Calculated properties

C2H5Cd2N5O8S2 (space group P-1); r²SCAN+rVV10; shortest N–H distance 1.01 angstrom; shortest C–N distance 1.32 angstrom; shortest O–S distance 1.45 angstrom; shortest Cd–N distance 2.19 angstrom
Hf2Fe3Ru (space group P63/mmc); r²SCAN; closest Fe–Fe contact distance 2.43 angstrom; shortest Fe–Ru distance 2.55 angstrom; shortest Hf–Ru distance 2.92 angstrom
KIrAsO6 (space group P312); r²SCAN; shortest As–O distance 1.85 angstrom; shortest Ir–O distance 1.93 angstrom; shortest K–O distance 2.73 angstrom
C6H10ClNO (space group C2/c); r²SCAN+rVV10; shortest H–N distance 1.03 angstrom; shortest C–H distance 1.09 angstrom; shortest C–O distance 1.25 angstrom; shortest C–Cl distance 1.82 angstrom
BaSrSnBr6 (space group P42nm); r²SCAN+rVV10; shortest Sn–Br distance 2.97 angstrom; shortest Sr–Br distance 3.03 angstrom; shortest Ba–Br distance 3.16 angstrom
RbTl2YCl6 (space group R3); r²SCAN+rVV10; shortest Y–Cl distance 2.62 angstrom; shortest Rb–Cl distance 3.12 angstrom; shortest Tl–Cl distance 3.13 angstrom
HfCoPtIn (space group F-43m); r²SCAN; shortest Co–In distance 2.79 angstrom; shortest Hf–Co distance 2.79 angstrom; shortest Hf–Pt distance 2.79 angstrom
FrIF6 (space group R-3); r²SCAN; shortest I–F distance 2.00 angstrom; shortest Fr–F distance 3.20 angstrom
LaAg4Al8 (space group I4/mmm); r²SCAN; closest Al–Al contact distance 2.66 angstrom; shortest Ag–Al distance 2.69 angstrom; shortest La–Al distance 3.26 angstrom
Zr6AgTe2 (space group P-62m); r²SCAN; shortest Zr–Ag distance 2.74 angstrom; shortest Zr–Te distance 2.95 angstrom
Ag3UBr2Cl6 (space group C2/m); r²SCAN+U; shortest U–Cl distance 2.54 angstrom; shortest Ag–Br distance 2.62 angstrom
Ce6Am4O19 (space group Cm); r²SCAN; shortest Ce–O distance 2.22 angstrom; shortest Am–O distance 2.31 angstrom
BiPa3S8 (space group R-3m); r²SCAN+rVV10; shortest Pa–S distance 2.70 angstrom; shortest Bi–S distance 2.81 angstrom
RbTlCaBr6 (space group P-31c); r²SCAN+rVV10; shortest Tl–Br distance 2.77 angstrom; shortest Ca–Br distance 2.88 angstrom; shortest Rb–Br distance 3.37 angstrom
GdPtGe (space group Pnma); r²SCAN; shortest Pt–Ge distance 2.56 angstrom; shortest Gd–Pt distance 3.02 angstrom
Li(H2SO4)3(HSO4) (space group P1); r²SCAN+rVV10; shortest H–O distance 0.99 angstrom; shortest S–O distance 1.43 angstrom; shortest Li–O distance 2.05 angstrom
Y2Ti4Ga3N3 (space group C2/c); r²SCAN; shortest Ti–N distance 2.07 angstrom; shortest Y–N distance 2.40 angstrom; closest Ga–Ga contact distance 2.73 angstrom
YAg4Ga2 (space group Cmmm); r²SCAN; closest Ga–Ga contact distance 2.39 angstrom; shortest Ag–Ga distance 2.59 angstrom; shortest Y–Ga distance 3.22 angstrom
BaLaCo4P4 (space group P4/mmm); r²SCAN; shortest Co–P distance 2.20 angstrom; shortest La–P distance 3.17 angstrom; shortest Ba–P distance 3.34 angstrom
BaIn2UBr8 (space group P2/m); r²SCAN+U; shortest U–Br distance 2.72 angstrom; shortest In–Br distance 3.05 angstrom; shortest Ba–Br distance 3.20 angstrom
Hf5VRu4 (space group P4/mmm); r²SCAN; shortest Hf–Ru distance 2.79 angstrom; shortest Hf–V distance 2.87 angstrom
Cr3TeI6Cl (space group P3m1); r²SCAN+U+rVV10; shortest Cr–Cl distance 2.55 angstrom; shortest Cr–Te distance 2.72 angstrom; shortest Cr–I distance 2.74 angstrom
MgPd6Cu (space group P4/mmm); r²SCAN; shortest Pd–Cu distance 2.71 angstrom; closest Pd–Pd contact distance 2.71 angstrom; shortest Mg–Pd distance 2.75 angstrom
RbLiLa2O4 (space group Cmcm); r²SCAN; shortest Li–O distance 1.94 angstrom; shortest La–O distance 2.35 angstrom; shortest Rb–O distance 3.11 angstrom